Simulation summary

Task: estimate the r2SCAN+U result for hexagonal iron molybdenum oxide (Fe2Mo4O15) [P-6].
Answer: calculated energy band gap 2.83 eV

Task: estimate the r2SCAN+U result for Li3V5O8 [R-3m].
Answer: calculated energy band gap 0.25 eV